Calculated properties

We ran DFT-PBEsol on TiTa<sub>2</sub>VC<sub>2</sub> (Pm, no. 6) and found that its bulk modulus is 231 GPa. When GaAl<sub>3</sub>As<sub>3</sub>Sb (P3m1, no. 156) is calculated with DFT-HSE06, the formation energy per atom is -0.46 eV per atom. When NbCo<sub>2</sub>Zn (Fm-3m, no. 225) ((001) in-plane biaxial strain of -1.2%) is calculated with DFT (LDA) (remark: doubtful), the strain energy is -2.317 meV/atom and the average in-plane stress (tensile positive) is 2.183 GPa. We ran r2SCANh on Na<sub>2</sub>CuAs (Cmcm, no. 63) (+2% [001] uniaxial strain, lateral dimensions fixed) and found that its computed band-gap energy is 1.34 eV. We ran r2SCAN-L on MgGeAsP (I2<sub>1</sub>2<sub>1</sub>2<sub>1</sub>, no. 24) and found that its direction-averaged hole mass m<sub>h</sub> (harmonic mean) is 0.264 m0 and its MgGeP<sub>2</sub>–MgGeAs<sub>2</sub> mixing energy (I-42d endmembers as reference) is 4.481 meV/atom. When AgNa2YCl6 (R3) is calculated with TASK, the conduction-band effective mass is 1.03 m0. We ran PET-OMat-S (machine-learned potential) on Pb<sub>4</sub>CdSTe<sub>4</sub> (R3m, no. 160) (remark: without LO-TO splitting) and found that its ω<sub>max</sub>(Γ) is 181 cm⁻¹. When Au<sub>4</sub>Sn<sub>3</sub> (I4/mmm, no. 139) is calculated with DFT-PBEsol (remark: without LO-TO splitting), the ω<sub>max</sub>(Γ) is 122 cm⁻¹. When LiZnAsO<sub>4</sub> (I-4, no. 82) is calculated with DFT-PBEsol, the direction-averaged hole mass m<sub>h</sub> (harmonic mean) is 3.094 m0, the G<sub>H</sub> is 22.05 GPa, the aggregate Young's modulus Y (VRH) is 58.64 GPa, the C<sub>11</sub> is 75.77 GPa and the C<sub>12</sub> is 39.80 GPa. When MnAlSn (Pnma) (+0.8% biaxial strain in the (001) plane) is calculated with DFT-PBEsol, the strain energy is 1.001 meV/atom and the average in-plane stress (tensile positive) is 1.315 GPa. We ran EAM (force field) on PdAg<sub>8</sub> (I4/mmm, no. 139) and found that its frequency of the lowest Γ-point optical mode (negative values denote imaginary frequencies) is 90.21 cm⁻¹. We ran DFT (LDA) on lithium hexafluorostannate (Li<sub>2</sub>SnF<sub>6</sub>) (P-31m, no. 162) and found that its relative permittivity ε<sub>r</sub> (electronic contribution, averaged over directions) is 2.232, its zero-frequency electronic refractive index (directional average) is 1.494 and its double refraction (n<sub>e</sub> − n<sub>o</sub>) is 0.003.